{"formula": "InAl3P4", "sg": "P-43m", "case": "interstitial Na, an ordered alloy", "xc": "r2SCAN with HSE06 band edges + a hydrogenic model with r2SCAN's band mass", "remark": "a lower state may be missing; the host's gap may be too narrow", "trap level E_t − E_v (+/0) [eV]": 2.32, "trap depth E_c − E_t (+/0) [eV]": 0.08}
{"formula": "Si (silicon)", "case": "pair made of substitutional tin and substitutional selenium, minimum-energy configuration at every charge state", "xc": "DFT (r2SCAN)", "trap level E_t − E_v (+/0) [eV]": 0.62, "pressure dependence of the (+1/0) level above E_V, d(E_T − E_V)/dP [meV/GPa]": -10, "pressure coefficient of the (+1/0) transition level relative to the conduction band, as depth below the CBM [meV/GPa]": -8}
{"formula": "Ir atom inserted into amorphous Nb2O5", "case": "averaged over the lowest-energy site in each cell", "xc": "r2SCAN+rVV10 on r2SCAN geometries", "remark": "not checked against measurements; a learned potential made the glass", "trap level E_t − E_v (3+/+) [eV]": 2.00}
{"formula": "cubic yttrium oxide", "sg": "Ia-3", "case": "scandium substituting for yttrium, Y site in a shell of 6 O, mean radius 2.28 Å, charge states +1 and 0 with net moments of 1 μB and 0 μB respectively", "xc": "HISS", "remark": "the host itself traps this carrier about as well; this method missed its lab check", "trap level E_t − E_v (+/0) [eV]": 0.76, "trap depth E_c − E_t (+/0) [eV]": 5.66}